First-principles data

Q: What does DFT-LDA give for tetragonal Sr2Au4ZnAl3 [No. 115]?
A: The D(E) averaged from about 0.4 eV below to about 0.4 eV above EF is 0.502 states/eV per atom.

Q: What does vdW-DF-cx give for a neutral strontium-site vacancy (V_Sr) (8-fold site) in monoclinic Sr2Au2Al [No. 12] (30-atom cell, chemical potentials of the pure elements) (remark: doubtful: it includes the strain energy of another functional's geometry)?
A: The E_f is 2.7 eV.

Q: What does HISS give for a neutral tellurium-site vacancy (V_Te) (site 1 of 2) in a sheet of Ta2Te2Se (30 atoms per supercell)?
A: The calculated largest energy gap near the Fermi level is 0.321 eV and the calculated energy separation between the highest filled and lowest empty states is 0.321 eV.

Task: estimate the GGA-PBEsol result for the (11-20) surface of SrIn2P2 [R-3m] (8.2 Å film).
Answer: surface formation energy 0.8 J/m^2

Q: What does GGA-PBEsol give for the (100) surface of KSr2RuO5 [Immm] (7.7 Å film) (remark: not the ground state)?
A: The surface formation energy is 0.8 J/m^2.

Task: estimate the revTPSS result for Pb6Te3SeBr4 [P1] (remark: doubtful: it includes the strain energy of another functional's geometry).
Answer: alloy formation enthalpy from the C2/m parent compounds Pb3Te2Br2 and Pb3Se2Br2 3.344 meV per atom

Q: What does GGA-PBEsol give for the (100) facet of trirutile WV2O6 (7.0 Å slab)?
A: The D(E) averaged from about 0.2 eV below to about 0.2 eV above EF is 0.381 states/eV per atom, the spin polarization near the Fermi level is 66.81 % and the max. atomic spin moment ms is 1.334 μ_B.

Q: What does HSE give for Ga4AlN3P2 [C2] (remark: doubtful: it includes the strain energy of another functional's geometry)?
A: The enthalpy of formation is -0.5 eV atom⁻¹.